low-density a-InGaZnO4 (ρ = 4.75 g/cm³), O atom (bonded to 2 In and 1 Ga at 1.84 to 2.21 Å), quenched structure 6, no defects by r2SCAN meta-GGA (remark: such values missed their lab check; a learned potential made the glass) -> ¹⁷O QCC (C_Q) 6.22 MHz, asymmetry parameter of the nuclear quadrupole interaction 0.34